W(110) with a terrace F density of 0.9 per nm², etch step *WF2 + *F → WF3(g) (the W is an adatom, and takes F from the terrace), cell area 1.13 nm² by r²SCAN+rVV10 (remark: not checked against measurements; the open-shell product is less sure) -> reaction energy (to the separated products) 5.65 eV, desorption energy of the gaseous product 5.59 eV
pair of neutral Cl and Pb atoms in vacuum, lowest electronic state found, positive when Pb carries the partial positive charge by scalar-relativistic r²SCAN -> dipole moment (0.3 Å apart) 0.54 D, dipole moment (0.35 Å apart) 1.30 D, dipole moment (0.4 Å apart) 4.29 D, dipole moment (0.45 Å apart) 2.66 D, dipole moment (0.5 Å apart) -0.58 D, dipole moment (0.6 Å apart) -3.35 D
RhAl(110) slab with one Mg atom substituted at the Rh site 2.3 Å below its Al/Rh-terminated surface by rev-vdW-DF2 (remark: this method missed its lab check on pure metals) -> substitution energy (Mg taken from solid Mg, Rh returned to solid Rh) 1.91 eV, segregation energy (from the like site 4.3 Å deep, negative if this site is favored) -0.79 eV
reaction Mo((CH3)3CNH)(NH3)* → Mo((CH3)3CN)(NH3)* + H* on Mo/N-terminated β-Mo2N(001) by harmonic transition-state theory on RPBE//rev-vdW-DF2 (remark: the program warned about an electronic state; the barrier may be too low, as DFT didn't follow the whole path) -> log10 of the forward rate constant in s⁻¹ (200 °C) 2.8, log10 of the forward rate constant in s⁻¹ (300 °C) 4.7, log10 of the forward rate constant in s⁻¹ (400 °C) 6.0, log10 of the backward rate constant in s⁻¹ (300 °C, per site at unit coverages) 2.6
homogeneous gas-phase protolytic reaction between NbBr$_{5}$ and HI producing NbBr$_{4}$I and HBr by r²SCAN-D4//ωB97X-D3(BJ) (remark: the same calculation in ωB97M-V missed its lab check on activation energies) -> activation enthalpy at 298 K (from separated reactants, singlet path) 13.5 kJ/mol
diamond cubic Si [Fd-3m], Pt on Si's site next to interstitial C, charge -1, spin 1/2, about Cs symmetry, nucleus: C with 3 Si at 1.81 to 1.87 Å, part of the defect and with the most spin by PBEsol on HSE06 geometries (remark: another electronic state than HSE06's) -> isotropic ¹³C hyperfine coupling a 1.30 MHz, axial ¹³C hyperfine coupling b (A∥ = a + 2b) 0.08 MHz, net spin on the atom (in its Voronoi cell) 0.030 electrons
reaction N2* → 2 N* on Al-terminated θ-CuAl2(001) by harmonic transition-state theory on rev-vdW-DF2 (remark: this method missed its lab check on barriers; the surface itself rearranges) -> log10 of the forward rate constant in s⁻¹ (200 °C) 6.0, log10 of the forward rate constant in s⁻¹ (300 °C) 7.2, log10 of the forward rate constant in s⁻¹ (400 °C) 8.1
clean (10-10) facet of Ru, reaction H2 → H* + H*, supercell area of 0.92 nm² by rev-vdW-DF2//r²SCAN+rVV10 (remark: not checked against measurements; its electronic state is in doubt; r2SCAN+rVV10's magnetism here may be an artefact) -> reaction energy (from the separated reactants to the adsorbed products) -1.09 eV
the gas-phase dissociative electron attachment e⁻ + EtSH → CH2SH⁻ + CH3, parent molecule: ethanethiol by B2GP-PLYP-D3(BJ)//ωB97X-D3(BJ) (remark: not checked against measurements) -> thermochemical threshold energy at 0 K 2.98 eV
three-pulse thermal ALD process for IrAl with Ir(CH$_{2}$CHCH$_{2}$)(CO)$_{3}$ first, Al(CH$_{3}$)$_{3}$ second and H$_{2}$ third on Al- and Ir-co-terminated IrAl(110), doses: 10 Pa for 2 s then 100 Pa for 10 s then 100 Pa for 10 s, with 5 s purges by a mean-field microkinetic model on r²SCAN+rVV10//rev-vdW-DF2 (worse than guessing on published processes) (remark: this model missed its lab check; growth from the precursor alone may be false; the model has no sink for the precursor's carbon, so any that stays limits growth; no growth of IrAl, with solid C favoured; that may be false, as this functional puts deposition too far uphill; not yet steady) -> net Al growth per cycle (100 °C) 0.00 atoms/nm², net Ir growth per cycle (100 °C) 0.010 atoms/nm²
formation of NiHI(CO)$_{3}$ from Ni(CO)$_{3}$ and HI by gas-phase oxidative addition by PBE0-D3(BJ)//ωB97X-D3(BJ) (remark: the same calculation in ωB97M-V missed its lab check on transition metals' reaction enthalpies; the path may end in a higher isomer of the product) -> reaction enthalpy at 298 K -21.0 kJ/mol
AlAs$_{4}$In$_{3}$ [P-43m], Ru substitutional on In ($\mathrm{Ru_{In}}$), ordered alloy by r²SCAN+rVV10 with HSE06 band edges + a polaron self-interaction correction -> zero phonon line (hole capture at charge 0) 0.71 eV, relaxation energy (hole capture at charge 0) 0.15 eV, mean phonon energy (hole capture at charge 0) 20 meV, lower bound on the Huang Rhys factor (hole capture at charge 0) 7.5, classical barrier to nonradiative capture (hole capture at charge 0) 0.51 eV, emission width at 300 K (hole capture at charge 0) 0.21 eV